Computed values

Compound & System & Theory & Remark & Energy change on moving the atom from the ninth to the third layer, beneath a dimer row [eV] \\
\hline
Si(001)-2x1:Br & neutral S atom on Si's site, 2.36 nm² slab cell & rev-vdW-DF2//r2SCAN+rVV10 & r2SCAN+rVV10 missed its lab check; includes a rearrangement of the surface & -0.25 \\
clean Si(001)-2x1 surface whose first and second atomic layers are Ge & neutral Pb atom on Si's site, 2.36 nm² slab cell & rev-vdW-DF2//r2SCAN+rVV10 & r2SCAN+rVV10 missed its lab check; includes a rearrangement of the surface & -0.56 \\